DFT results

Crystal  Case  Functional  Softest optical mode frequency at q = 0 (negative if unstable) [cm-1]
α-KrF₂  pressure: 2 GPa  SevenNet-0+D3(BJ) (machine-learned potential)  63.98